First-principles data

Compound; Symmetry; Functional; Remark; Energy relative to the Pnc2 order [meV/atom]
MnZnF4; P-1; r2SCANh; "not the ground state; doubtful: it includes the strain energy of another functional's geometry"; 1.159